Computed values

Within LC-ωPBE-D3(BJ)/SMD//B3LYP-D4, the aqueous oxidation of the Ge-Si bond of Ge(GeH3)(SiH3)(OH)-SiH3 (a cluster model of SiGe) by peracetic acid (3 further explicit waters, etchant at 1 mol/L, multistep oxidation) (remark: this method missed its lab check) is found to have a G(intermediate) − G(separated reactants) with the bond still intact at 25 °C of 63.3 kJ/mol and a Gibbs energy of the second transition state relative to the separated reactants (Ge-O forms, Ge-Si breaks and O-O breaks, 25 °C) of 89.3 kJ/mol. the aqueous cleavage of the Si-N bond of Si(OH)-NH at a corner of the cage Si4(NH)6, whose other corners bear H (a cluster model of silicon nitride) by F⁻ (3 further explicit waters, etchant at 1 mol/L, associative path) was studied in LC-ωPBE-D3(BJ)/SMD//B3LYP-D4 (remark: this method missed its lab check), where its ΔGIM relative to the sum of the isolated reactants (adduct intermediate, T = 25 °C) equals 36.5 kJ/mol and its ΔG(TS2, Si–N cleavage + 2 H transfers) vs. separated reactants at 25 °C equals 53.7 kJ/mol. the aqueous cleavage of the Si-O bond of SiH-O at a corner of the cage Si4O6, whose other corners bear H (a cluster model of hydrogen silsesquioxane) by H3PO4 (3 further explicit waters, etchant at 1 mol/L, associative path) was studied in ωB97M-V/SMD//B3LYP-D4 (remark: this method missed its lab check), where its ΔGIM relative to the sum of the isolated reactants (adduct intermediate, T = 25 °C) equals 27.9 kJ/mol. the breaking of the Y-O bond in a cluster model of Y2O3, YF2(H2O)-OY(OH)2(H2O), on reaction with HCl in the aqueous phase (3 further explicit waters, etchant at 1 mol/L, its parts already together, a path on which the metal first binds the new group) was studied in ωB97M-V/SMD//B3LYP-D4 (remark: this method missed its lab check; includes the metal's uptake of water; the metal may hold too few waters; forms with a further bridge, which can be much lower, were left out), where its Gibbs energy with respect to the infinitely separated reactants of the intermediate with the bond intact and a new group other than water coordinated to the metal at 25 °C equals -158.1 kJ/mol and its relative free energy of the product complex (PC) at 25 °C, with the sum of the isolated reactants set to zero equals -114.3 kJ/mol. aqueous-phase oxidation by H2O2 of the Si-H bond in silicon modeled as a Si(SiH3)2(OH)-H cluster (3 further explicit waters, etchant at 1 mol/L, multistep oxidation) was studied in ωB97M-V/C-PCM//B3LYP-D4 (remark: this method missed its lab check), where its ΔGIM relative to the sum of the isolated reactants (adduct intermediate, T = 25 °C) equals 79.9 kJ/mol and its ΔG(25 °C) for separated reactants → TS2 (Si–H and O–O cleavage with H–O formation and H transfer) equals 129.5 kJ/mol.